{"compound": "Cr2GaGe", "space_group": "P21/m", "method": "DFT (r2SCAN)", "ρ [g/cm^3]": 6.40, "E_hull (compound itself excluded from the hull) [meV/atom]": 146, "cohesive energy of the solid [eV/atom]": 3.35, "DOS(E_F) [per eV per atom]": 0.49}
{"compound": "MnFeCo intermetallic", "space_group": "No. 63", "system": "(110)-oriented surface", "method": "DFT (r2SCAN)", "workfunction [eV]": 4.0}
{"compound": "nickel aluminum zirconium nitride NiAl₂ZrN₄", "space_group": "No. 160", "method": "DFT (r2SCAN)", "volume per atom [Å³ per atom]": 11}
{"compound": "vanadium oxide V₃O₄", "space_group": "No. 141", "method": "r²SCAN+U", "max. atomic moment [μB]": 1.81, "magnetisation μ_0M [T]": 0.00, "magnetic energy difference ΔE = E_other − E_FM (lowest-energy other order) [meV per magnetic atom]": -68}
{"compound": "ThCo₃ intermetallic", "space_group": "No. 63", "method": "DFT (r2SCAN)", "net magnetic moment μ [μB/atom]": 0.0}
{"compound": "gold iridium telluride Au₂Ir₂Te₅", "space_group": "No. 6", "method": "PET-MAD, harmonic, on a structure that the potential relaxed and DFT didn't", "minimum optical mode frequency at Γ from a machine-learning force field (MLFF, imaginary modes negative) [1/cm]": 6, "MLIP highest zone-center phonon frequency without the non-analytical correction [1/cm]": 198, "phonon ω_min over cell-doubling q (ML potential, < 0 if imaginary) [1/cm]": 3, "largest imaginary phonon frequency from a machine-learning potential (given as negative, 0 if none) [1/cm]": 0, "MLIP maximum phonon frequency [1/cm]": 198, "mean phonon frequency ⟨ω⟩ (MLIP) [1/cm]": 117}
{"compound": "GeTa2Te6", "space_group": "P1", "method": "PET-MAD, harmonic, on a structure that the potential relaxed and DFT didn't", "minimum optical mode frequency at Γ from a machine-learning force field (MLFF, imaginary modes negative) [1/cm]": 6, "MLIP highest zone-center phonon frequency without the non-analytical correction [1/cm]": 204, "phonon ω_min over cell-doubling q (ML potential, < 0 if imaginary) [1/cm]": 3, "largest imaginary phonon frequency from a machine-learning potential (given as negative, 0 if none) [1/cm]": 0, "MLIP maximum phonon frequency [1/cm]": 207, "mean phonon frequency ⟨ω⟩ (MLIP) [1/cm]": 115}
{"compound": "titanium chromium carbide Ti₃CrC", "space_group": "No. 10", "method": "DFT (r2SCAN)", "remark": "the magnetic order is undecided", "net magnetic moment μ [μB/atom]": 0.3}